PtNiGeSi (Pmn21, #31) by MACE-MPA-0 (machine-learned potential) → volume per atom 15 A^3/atom
Zr2PtS4Se2 (P3m1) by optB88-vdW (remark: doubtful: it includes the strain energy of another functional's geometry) → enthalpy of formation -1.3 eV/atom
Rb2HgSiSe4 (I-42m, #121) by BLYP → volume per atom 33 A^3/atom
Zr2Ti2GeSi (P4mm), +2% biaxial strain in the (001) plane by DFT (r2SCAN) → cell length a 3.889 Å, cell parameter along the c axis 7.298 Å, density 5.701 g/cm³, average nearest-neighbour interatomic distance 2.738 Å, d_min(Ti–first shell) 2.684 Å, maximum first-shell bond length around titanium 2.750 Å
BaSi6N8O (Imm2), -1.2% biaxial strain in the (001) plane by DFT (r2SCAN) → volume per atom 12 A^3/atom
Sr4SnAs (Cmcm, #63) by r2SCAN+SOC → volume per atom 36 A^3/atom
NaTe (P-1, #2) by DFT-PBEsol → calculated lowest direct band-gap energy E_dir 0.598 eV
Ba2MgAl2As4 (C2/m) by DFT (r2SCAN) → density 4.676 g/cm³, average nearest-neighbour interatomic distance 2.679 Å, cell length a 15.89 Å, lattice parameter b 4.059 Å, cell parameter along the c axis 7.592 Å, conventional unit cell angle β 108.8 deg